First-principles data

We ran DFT-PBEsol on neutral interstitial N in Ga2CaSiN4 (space group I-42m) (supercell of 32 atoms) (remark: doubtful) and found that its calculated widest gap near the Fermi level is 0.528 eV. We ran DFT-HSE06 on Ni2B (dinickel boride) (space group I4/mcm) and found that its density of states within about 0.4 eV of the Fermi level is 0.373 states/eV per atom. When the (110) Al5Cu surface (space group Pmmm) (9.0 Å slab) is calculated with DFT-HSE06 (remark: doubtful: it includes the strain energy of another functional's geometry), the surface energy is 0.85 J/m². We ran r²SCAN+D3(BJ) on the (100) surface of Mg5Se4Te (space group I-4m2) (8.6 Å film) (remark: doubtful: it includes the strain energy of another functional's geometry) and found that its surface energy is 0.59 J/m². We ran DFT-r2SCAN on Mg at the Fe position in FeRb3O3 (space group C2/m) (substitution level 1/6) and found that its substitution energy is -0.64 eV. We ran PBEsol+DMFT on AlIrTcTa (space group F-43m) and found that its largest lasting moment of a d shell in the paramagnet is 0.055 μB, its largest instantaneous moment of a d shell is 1.559 μB and its mass enhancement of the quasiparticles is 1.032. When a neutral S vacancy (site 1 of 4) in SnHfS2Te2 (space group P3m1) (36-atom cell, μi = μi(pure element)) is calculated with MACE-MPA-0 (machine-learned potential) (remark: doubtful: it includes the strain energy of another functional's geometry), the formation energy is 2.82 eV. We ran DFT-HSE06 on K at the Ra position in Al2RaTe4 (space group I422) (substitution level 1/4) and found that its calculated widest gap near the Fermi level is 2.420 eV and its calculated gap between filled and empty levels is 0.000 eV. We ran SOGGA on γ-CuTi-type AgTi and found that its density of states within about 0.4 eV of the Fermi level is 0.582 states/eV per atom. When the (11-20) Pb3Mg2S4Se surface (space group R-3m) (4.0 Å slab) is calculated with LAK (remark: doubtful: it includes the strain energy of another functional's geometry), the surface energy is 0.17 J/m². We ran DFT-r2SCAN on Y2Co2In (space group P4/mbm) (remark: doubtful: it relaxed to a cell whose proportions differ from the given one's by over 8%) and found that its bulk modulus is 73 GPa. When the (100) surface of TaCo3 (space group I4/mmm) (7.2 Å film) is calculated with SevenNet-0 (machine-learned potential), the surface energy is 2.29 J/m².